Computed values

When the recoil ejection of F from the surface of fluorinated bixbyite In2O3(111), with 10.1 F per nm² (outward normal impulse on an outermost fluorine atom bound to 1 surface indium atom, recoil energy 4.362 eV, one trajectory in a 1.78 nm² simulation cell at 0 K) is calculated with r2SCAN molecular dynamics, the outward z-displacement of F at time 8.41 fs is 0.53 Å, the outward z-displacement of F at time 18.72 fs is 1.06 Å, the outward z-displacement of F at time 31.9 fs is 1.58 Å, the outward z-displacement of F at time 45.11 fs is 2.01 Å and the outward z-displacement of F at time 62.72 fs is 2.52 Å.